[r2SCAN] Ba2AlTe4 [P21/m]: lattice parameter a = 8.146 Å, lattice constant b = 6.805 Å, c-axis lattice parameter = 9.921 Å, ρ = 5.144 g/cc, mean nearest-neighbor separation = 2.871 Å, β (conventional cell) = 107.6 degrees
[PET-OMat-S (machine-learned potential)] Lu2 N1 [I41/amd, No. 141]: elastic tensor component C44 = 52.87 GPa, Voigt-Reuss-Hill Poisson ratio ν_VRH = 0.249, speed of sound (longitudinal, polycrystalline) = 3.913 km/s, vt (polycrystal) = 2.263 km/s, Debye characteristic temperature from elastic data = 280.1 K
[HSE06] Nb2 Ta1 V3 [R-3m, No. 166]: theoretical band-gap energy = 0.00 eV
[r2SCAN] Bi1 Na1 Sr1 [F-43m, No. 216]: ρ = 4.555 g/cc, mean nearest-neighbor separation = 3.357 Å, lattice parameter a = 7.753 Å, ⟨dNN⟩ (Bi site, 8-fold coordination) = 3.357 Å
[PBEsol] Ag2 In2 La1 Mg1 [P-3m1, No. 164]: elastic tensor component C33 = 61.66 GPa, elastic tensor component C44 = 21.84 GPa, direction-averaged ωp = 4.666 eV, unscreened plasma energy in the basal plane = 4.487 eV, Drude plasma energy ħω_p along the c axis = 5.004 eV, (ρλ)_avg over directions = 13.54 10⁻¹⁶ Ω m²
[r2SCAN] Al1 B1 Ga2 N4 [P-42m, No. 111], -0.75% biaxial strain parallel to (001): lowest zone-center optical phonon frequency (negative if imaginary) = 217.9 1/cm, κl,avg (300 K) = 85.95 W/m·K, lattice thermal conductivity perpendicular to the c axis at room temperature = 92.12 W/m·K, lattice thermal conductivity κL along c at room temperature = 73.62 W/m·K, average lattice thermal conductivity of the isotopically pure crystal at room temperature = 93.57 W/m·K
[HSE06] Ir2MgGa [Fm-3m]: theoretical band-gap energy = 0.00 eV
[vdW-DF3-opt1] Ag1 In2 Ni1 Pd1 [P3m1, No. 156], at p = 8 GPa: N(E) within ~0.2 eV of EF = 0.499 states/eV per atom